Calculated properties

Sc₄Ba₃O₉ in R3̄m; DFT-r2SCAN; me* 1.81 mₑ
ZnPb₂SSe₂ in Imm2; DFT-PBEsol; ΔEf -0.5 eV atom⁻¹
Mo₂ZrTe₆ in P3̄1m; rVV10; ΔEf -0.3 eV atom⁻¹
BaSrTe2 in R-3m, +3% uniaxial strain along [11-20]; DFT-HSE06; theoretical bandgap 2.3 eV
Al₂ScYN₄ in C2/m, (001) plane strained biaxially by +4.5%; DFT-r2SCAN; theoretical minimum direct band gap 1.856 eV
InAl3N3P in Pm, -2.25% biaxial strain in the (001) plane; DFT-PBEsol; mean atomic volume 13 Å³/atom
AgKO₂ in C2/c; SevenNet-l3i5 (machine-learned potential); lowest zone-centre optic mode frequency (negative when imaginary) 83.85 cm^-1
HfBaAs₂O₈ in C2/m; DFT (LDA) (remark: doubtful: it includes the strain energy of another functional's geometry); ΔEf -2.4 eV atom⁻¹
Cu₆AlIr in P4/mmm; r²SCAN+SOC; DOS within ~0.2 eV of EF 0.252 states/eV per atom
Ge3Si3C2 in R3m; DFT-r2SCAN; theoretical bandgap 0.0 eV
Ca₂SrAs₂ in P3̄m1, (0001) plane strained biaxially by -1.2%; r²SCAN+D3(BJ)-ATM; static dielectric constant 12
IrCsTe₂ in P6₃/mmc; DFT-r2SCAN; theoretical minimum direct band gap 1.239 eV